With r²SCAN, we obtain for SrCa2Zn3 (space group P4/mmm) a cell volume per atom of 26 Å³/atom. Calculations on HfPdGa (space group P-6m2) with RPA@r²SCAN yield an enthalpy of formation of -0.7 eV/atom. Calculations on HfZrAsP (space group R3m) with r²SCAN yield a cell volume per atom of 19 Å³/atom. With r²SCANh+SOC, we obtain for In4P2AsSb (space group P3m1) (-2% biaxial strain in the (0001) plane) a computed E_gap of 0.4 eV. Calculations on CaCdC4N4S4 (space group C2) with DSH yield a computed E_g (direct) of 5.783 eV. Calculations on KB3S5 (space group P1) (+2.4% uniaxial strain along [010]) with HSE yield an average lateral strain of -0.407 %. Calculations on BeCdHgSe3 (space group P3m1) with HSE03 yield a computed E_gap of 1.1 eV. Calculations on Mg2ZrRh4In (space group P4/mmm) with r²SCAN yield a ρ(300 K) of 7 μΩ-cm.